Computed values

- pristine (001) facet of m-HfO$_2$, surface Hf atom (bonded to 5 O and H, and to C of the adsorbate; 0.8 Å below the adsorbate-free surface's top heavy atom) beside intact adsorbed ZnEt2, coverage 0.95 per nm²: PBEsol ΔSCF on r2SCAN+rVV10 geometries (remark: its lab check passed, but had no case like this; the surface is metastable, as it has a lower form; less sure for a transition metal in a compound) Hf 4f7/2 binding energy shift relative to the substrate peak 0.23 eV